| crystal | system | theory | remark | result |
|---|---|---|---|---|
| O(2×2)/Ru(0001) surface with hcp-site O at 1/4 ML coverage | surface Ru atom (bonded to 9 Ru, and to Cl of the adsorbate; 1.2 Å below the adsorbate-free surface's top heavy atom) beside intact adsorbed Si(nPr)Cl3, coverage 0.99 per nm² | r²SCAN ΔSCF on r²SCAN+rVV10 geometries | its lab check passed, but had no case like this; at best metastable, as a reacted form is lower | Ru 3d5/2 binding energy (referenced to the Fermi level, calibrated to one measured line) 279.58 eV; Ru 3d5/2 binding energy shift relative to the substrate peak -0.41 eV; ΔBE_initial(Ru 3d5/2) vs. substrate peak -0.38 eV; core-hole screening contribution to the Ru 3d5/2 BE shift relative to the substrate signal -0.03 eV |
| bare, unpassivated (110) RuAl | surface Ru atom (bonded to 6 Al and 4 Ru, and to C of the adsorbate; 0.1 Å above the adsorbate-free surface's top heavy atom) beside reacted COS (split into CO (on Ru) and S (on Al and Ru)), coverage 1.00 per nm² | PBEsol ΔSCF on r²SCAN+rVV10 geometries | its lab check passed, but had no case like this; its calibration, in a metal, may not carry over; other products may be lower | Ru 3d5/2 binding energy (referenced to the Fermi level, calibrated to one measured line) 279.22 eV |